Al4 Cu1 Pd1 Sc2(110) surface (Amm2), film 8.8 angstroms in thickness by optB86b-vdW (remark: doubtful: it includes the strain energy of another functional's geometry) -> E_surf 2.00 J/m^2
Co3IrPt4Si4 (I-42m) by DFT-LDA (remark: doubtful: it includes the strain energy of another functional's geometry) -> formation energy per atom -0.59 eV/atom